Task: estimate the rev-vdW-DF2//r2SCAN+rVV10 result for the reaction B2H6 → B2H5* + H* (opening one of the surface's Si-Si bonds) on Si(100) (2×1) reconstructed surface with every dimer atom capped by one Cl (lateral cell area: 1.18 nm²) (remark: r2SCAN+rVV10 missed its lab check on barriers).
Answer: activation barrier (from the adsorbed state) 2.50 eV and transition-state energy (relative to the separated reactants) 2.32 eV

Task: estimate the HSE06-D3(BJ)//r2SCAN+rVV10 result for the reaction C5H13O3Si* + H* → C5H14O3Si at a full inhibitor layer of trimethoxy(propyl)silane (bound by Si(nPr)(OMe)3 + H* → SiC5H13O2* + CH4O; 2.8 per nm²) on amorphous SiO2 with 4.1 OH/nm² (lateral cell area: 1.45 nm²) (remark: r2SCAN+rVV10 missed its lab check on layers' densities and losses; a higher saddle may lie on the way; one patch of a glass that a learned potential made; the slab has a lower form).
Answer: activation barrier 3.63 eV